Formula  System  Theory  Remark  Result
bare Cu(111)  reaction HfCp(NMe2)3 → C11H22HfN3* + H* (by C-H scission; HfCp(NMe2)3 = (cyclopentadienyl)tris(dimethylamido)hafnium) at a full inhibitor layer of pyrrole (bound by pyrrole → C4H4N* + ½ H2; 4.0 per nm²), 1.48 nm² cell  optB88-vdW//r2SCAN+rVV10  not checked against measurements; a product has no bond to the surface, and might desorb; the inhibitors move aside, over an unknown barrier  energy change of reaction from isolated reactants to adsorbed products -0.73 eV
HfO2 (polar orthorhombic, No. 29) doped with Ta on 6.25% of cation sites and N on 3.12% of anion sites  no applied stress, one quasirandom Hf30Ta2O62N2 supercell, single-domain homogeneous reversal by way of the T phase (P4_2/nmc)  HSE06 on r2SCAN+rVV10 geometries  the tetragonal structure is distorted  calculated band gap (at the transition state) 5.3 eV